α-Zr, neutral native Zr interstitial, 36-atom cell, μi = μi(pure element) / MEAM (force field) / defect formation energy: 5.63 eV
B20 RuSi, neutral Si vacancy, ruthenium-rich, 32 atoms/cell / PET-OMAD-S+D3(BJ) (machine-learned potential) / defect formation energy: 2.00 eV
YSc5N6 (space group P-3m1), neutral N vacancy (site 3 of 3), 36-atom cell, from the pure elements / PET-OMAD-S (machine-learned potential) / defect formation energy: 3.53 eV
AsGa, neutral Ga on the As site, gallium-rich, 32 atoms/cell / DFT (PBEsol) (remark: doubtful) / defect formation energy: 1.42 eV
orthorhombic Co3NiSi8 (space group Cmmm, no. 65), neutral Co vacancy (site 1 of 2), 24-atom cell, μi = μi(pure element) / DFT (PBEsol) / defect formation energy: 2.98 eV
C2SiTi3 MAX phase, neutral Ti vacancy (6-fold site), 48-atom cell, μi = μi(pure element) / PET-OMat-S (machine-learned potential) / defect formation energy: 7.18 eV
rhombohedral H3LiMg (space group R3c, no. 161), neutral Li on the Mg site, 70-atom cell, μi = μi(pure element) / DFT (PBE) / defect formation energy: 2.27 eV
trigonal LaO3Y (space group P3m1, no. 156), neutral O vacancy (3-fold site), 30-atom cell, μi = μi(pure element) / SevenNet-l3i5+D3(BJ) (machine-learned potential) / defect formation energy: 6.68 eV
Sn3GeO8 (space group Immm), neutral O vacancy (site 1 of 3), 24-atom cell, from the pure elements / PBE+D3 (remark: doubtful: it includes the strain energy of another functional's geometry) / defect formation energy: 3.58 eV
trigonal ordered In0.5Al0.5N (space group P3m1, no. 156), neutral Li interstitial defect, 36-atom cell, μi = μi(pure element) / DFT (r2SCAN) / defect formation energy: 1.28 eV
trigonal NbSSe3W (space group P3m1, no. 156), neutral W on the Se site (site 2 of 3), 24-atom cell, μi = μi(pure element) / vdW-DF2 (remark: doubtful: it includes the strain energy of another functional's geometry) / defect formation energy: 4.17 eV
Ti2CN (space group P4/mmm), neutral N vacancy, under +1% of biaxial strain in the (001) plane, 32-atom cell, from the pure elements / MACE-MPA-0 (machine-learned potential) / defect formation energy: 3.06 eV
Ba2ZnMoO6 (space group Fm-3m), neutral Zn-on-Mo antisite, 40-atom cell, from the pure elements / DFT (r2SCAN) / defect formation energy: 10.09 eV
GaIn3O6 (space group R3), neutral In vacancy (site 1 of 3), 40-atom cell, from the pure elements / SevenNet-0 (machine-learned potential) / defect formation energy: 7.66 eV
Zr3Si3N8 (space group R3), neutral Si vacancy, 28-atom cell, from the pure elements / DFT (PBEsol) / defect formation energy: 6.68 eV
hexagonal S4VW (space group P-6m2, no. 187), neutral S vacancy (next to 3 W), 24-atom cell, μi = μi(pure element) / MACE-MPA-0 (machine-learned potential) (remark: doubtful: it includes the strain energy of another functional's geometry) / defect formation energy: 2.63 eV